DFT results

bare Rh(111), surface Rh atom (bonded to 9 Rh, and to C of the adsorbate; level with the adsorbate-free surface's top heavy atom; one of 6 alike) beside reacted InMe3 (split into CH3In (on Rh) and 2 × CH3 (on Rh)), coverage 1.01 per nm²
functional: r2SCAN ΔSCF on r2SCAN+rVV10 geometries
remark: its lab check passed, but had no case like this; other products may be lower
Rh 3d5/2 BE (vs. E$_F$, one-point calibration to experiment): 306.98 eV
Rh 3d5/2 BE shift from the substrate signal: -0.24 eV
initial-state Rh 3d5/2 chemical shift referenced to the substrate signal: -0.31 eV
relaxation contribution to the Rh 3d5/2 chemical shift with respect to the substrate peak: 0.07 eV